crystal & space group & case & functional & remark & result \\
\hline
SrRh₂As₂ & I4/mmm & Sb dopant on an As site, 1 out of 10 & HSE12s & - & electronic density of states near the Fermi level (within about 0.4 eV) 0.422 states/eV per atom \\
murdochite-type Mg₆MnO₈ & - & - & PBEsol & - & highest spin moment of any atom 2.566 μB \\
Ta₂IrAl₃ (101̄0) surface & P6₃/mmc & film 13.3 angstroms in thickness & HSE06 & - & electron work function 4.03 eV \\
L12 Ni₃Sn & - & Ge dopant on a Ni site, 1 out of 24 & MACE-MPA-0 (machine-learned potential) & - & substitution energy 0.68 eV \\
Ti₄Pd₄Au₃ (101) surface & I4/mmm & film 9.9 angstroms in thickness & PBEsol & - & electron work function 3.98 eV \\
TiIrAl₂ & - & film, in (100) orientation,, ~8 Å thick & LDA & - & electronic density of states near the Fermi level (within about 0.2 eV) 0.520 states/eV per atom \\
LuAu₃ & Pmmn & - & WC & - & cell volume per atom 18.7 Å3/atom \\
NbSn₂Se₂S₄ & C2/m & - & LDA & doubtful: it includes the strain energy of another functional's geometry & formation energy per atom -0.58 eV/atom \\